First-principles data

formula; system; method; remark; quadrupole coupling C_Q of ⁶⁷Zn [MHz]; field-gradient asymmetry η
glassy InGaZnO4; Zn atom (bonded to 5 O at 2.00 to 2.20 Å), no defects, quench #3; r²SCAN; "such values missed their lab check; a learned potential made the glass"; 10.5; 0.61